## zincblende InP [#216], O_P–Si_In center, charge +1, spin 1/2, about Cs symmetry, nucleus: In with 4 P at 2.55 to 2.57 Å, 4.16 Å from the atom with the most spin, mean of 2 alike
r²SCAN on HSE06 geometries results
remark: this charge is never the stable one; the isotropic part lacks core polarization; in a test radical the isotropic part was over 25% off the all-electron value
isotropic ¹¹⁵In hyperfine coupling a: 92.3 MHz
axial ¹¹⁵In hyperfine coupling b (A∥ = a + 2b): 5.71 MHz

## Ca/Si co-substituted wurtzite Al0.67Sc0.33N with cation-site fractions of 8.33% Ca and 8.33% Si, no applied stress, one quasirandom Al24Sc16Si4Ca4N48 supercell, lowest-energy route found for polarity inversion of 48 f.u., path unconstrained
HSE06 on r²SCAN+rVV10 geometries results
computed band gap (at the transition state): 3.55 eV

## amorphous In-Zn mixed oxide with a molar In-to-Zn ratio of 2:1, In atom (bonded to 5 O; to 6 O without the defect; 2.93 Å from the defect) at an O vacancy (charge 0; the missing O was bonded to 3 In and 1 Zn; nearest metals In at 1.6 Å, Zn at 1.8 Å, In at 2.0 Å, In at 2.9 Å and In at 3.7 Å)
DFT (r2SCAN) results
remark: not checked against measurements; a learned potential made the glass; includes a lasting rearrangement of the glass; with the core hole its sign may differ
initial-state In 1s binding-energy shift (relative to its element's mean in the defect-free film): 0.14 eV
initial-state In 1s binding-energy shift (relative to the same atom without the defect): 0.05 eV

## the reaction Rh(hfac)(CO)2* → Rh(CF3C(O)CC(CF3)O)(CO)2* + H* on Rh(211) precovered with 10.1 H per nm², 1.78 nm² cell, hfac: hexafluoroacetylacetonate
harmonic transition-state theory on optB88-vdW//rev-vdW-DF2 results
remark: the same calculation in rev-vdW-DF2 missed its lab check on clean surfaces' barriers; the barrier may be far too high, as the path may not begin at the reactant's lowest pose; may be too fast, as any rise to the separated fragments isn't counted
log10 of the forward rate constant in s⁻¹ (200 °C): 2.2
log10 of the forward rate constant in s⁻¹ (300 °C): 4.3
log10 of the forward rate constant in s⁻¹ (400 °C): 5.7
log10 of the reaction probability per collision from the gas (300 °C, if the layer doesn't block it): 0.0

## InP (F-43m) with Sb on 1.56% of the P sites (3.1×10²⁰ cm⁻³), periodic array of neutral dopants, at the undoped r2SCAN+rVV10 lattice, no spin-orbit coupling
DFT (r2SCAN) results
remark: not checked against measurements
shift of the valence band edge on doping (aligned at the host's cores): 0.039 eV
spectral weight kept by the valence band edge: 95 %
share of the valence band edge on Sb: 5.4 %
shift of the conduction band edge on doping (aligned at the host's cores): 0.017 eV
spectral weight kept by the conduction band edge: 99 %
share of the conduction band edge on Sb: 0.4 %

## the reaction Al(N(CH3)2)(Cp)* → Al(N(CH3)2)* + (Cp)* on Al-terminated Ni2Al3(10-11)
optB88-vdW//rev-vdW-DF2 results
remark: this method puts whole depositions too far uphill
reaction energy (each species adsorbed separately): -0.25 eV

## an extra Co atom in amorphous Al2SiO5, charge +2, Fermi level at mid-gap, mean over cells' lowest sites
r²SCAN+rVV10 on r²SCAN geometries results
remark: not checked against measurements; a learned potential made the glass
solution energy (against bulk Co): 1.43 eV
solution energy (against a free Co atom): -3.46 eV

## isolated ZnO(10-10) slab of 6 cation planes built from the P6_3mc wurtzite phase, 2×1 cell, bare, 1 Mg_Zn per 34 Å² cell, dopants in the second cation layer
r²SCAN+rVV10 results
remark: not checked against measurements; the k-mesh can miss a band edge
ionisation energy (face near the dopants): 5.92 eV
ionisation energy (far face): 5.92 eV
electron affinity (face near the dopants): 4.76 eV
electron affinity (far face): 4.76 eV
computed band gap (counting any surface states): 1.16 eV